Simulation summary

Crystal	Case	Theory	Bader charge on the adsorbate (net, positive for electron loss) [e]	ΔE_vac on adsorption [eV]
CO + bare siloxane-terminated α-quartz SiO2(0001) system	0.70 intact molecules per nm²	r²SCAN+rVV10	0.00	0.02